DFT results

At the GGA-PBEsol level, the magnesium oxide MgO ((001) in-plane biaxial strain of +1.6%) shows a frequency of the lowest Γ-point optical mode (negative values denote imaginary frequencies) of 343.0 1/cm, an average ε$_∞$ of 3.194, an orientationally averaged refractive index in the long-wavelength limit of 1.787 and a Δn (n$_e$ − n$_o$) of -0.017. Experimentally, unstrained MgO (Fm-3m) has an electronic permittivity of 2.944 (single crystal, 300 K). Experimentally, unstrained MgO (fcc, Fm-3m) has a refractive index of 1.736 (at 589 nm).

According to GGA-PBE, the yttrium gallium nitride YGaN$_2$ (No. 156) has a frequency of the lowest Γ-point optical mode (negative values denote imaginary frequencies) of 118.2 1/cm.